Calculated properties

| formula | space group | theory | result |
|---|---|---|---|
| monoclinic MnF₃ | P2₁/c, monoclinic | r2SCAN+U shifted to the HSE06 gap | refractive index at long wavelengths 1.69; electronic permittivity 2.84; refractive index at 589 nm 1.77; birefringence at long wavelengths 0.090; birefringence at 589 nm 0.116; Abbe number 6.8 |
| monoclinic RbNaCd₃S₄ | Cm, monoclinic | r2SCAN+rVV10 shifted to the HSE06 gap | refractive index at long wavelengths 2.15; electronic permittivity 4.60; refractive index at 589 nm 2.28; birefringence at long wavelengths 0.100; birefringence at 589 nm 0.129; onset of direct absorption at 1 per μm 2.57 eV |
| monoclinic RbBe₂InF₈ | C2/m, monoclinic | r2SCAN shifted to the HSE06 gap | refractive index at long wavelengths 1.37; electronic permittivity 1.87; refractive index at 589 nm 1.37; birefringence at long wavelengths 0.009; birefringence at 589 nm 0.009; Abbe number 110 |
| monoclinic CaMn₂(PO₄)₂ | C2/c, monoclinic | r2SCAN+U shifted to the HSE06 gap | refractive index at long wavelengths 1.66; electronic permittivity 2.76; refractive index at 589 nm 1.68; birefringence at long wavelengths 0.010; birefringence at 589 nm 0.011; Abbe number 62 |